Simulation summary

Within ωB97M-V//ωB97X-D3(BJ), gaseous acnac (name: the neutral radical of the 4-methylamino-3-penten-2-onato ligand) is found to have a C 2p share of the extra electron's orbital in the relaxed anion of 51 %, a N 2p share of the extra electron's orbital in the relaxed anion of 26 %, a O 2p share of the extra electron's orbital in the relaxed anion of 19 % and a root-mean-square radius of the extra electron's orbital in the relaxed anion of 2.0 Å.